Q: What does r²SCAN give for Al₂Au₆Hf₇N₅ (space group #8)?
A: The shear modulus is 57 GPa and the Young's modulus is 152 GPa.